Compound & Case & Theory & Remark & Rise of the departing fragment (at 119.86 fs) [Å] & Rise of the departing fragment (at 146.58 fs) [Å] & Rise of the departing fragment (at 176.03 fs) [Å] & Rise of the departing fragment (at 203.44 fs) [Å] & Rise of the departing fragment (at 235.34 fs) [Å] & Rise of the departing fragment (at 267.12 fs) [Å] \\
\hline
rearranged form of amorphous HfO2 with F, then modified (O replaced by 2 F: 1.7 per nm²) & recoil ejection of HfF from the surface, kick along the outward normal to the group HfF as a whole, which has 5 Hf-O and 2 Hf-F bonds to the surface and whose Hf lies 3.35 Å below the highest atom, 1.19 nm² cell at 0 K, one trajectory after a recoil of 18.64 eV, the departing fragment being the kicked atoms with any ligands that hung on them, less any that have broken away & r2SCAN molecular dynamics & may be off, as the trajectory didn't conserve energy well; a learned potential made the glass & 3.54 & 4.02 & 4.54 & 5.00 & 5.54 & 6.00 \\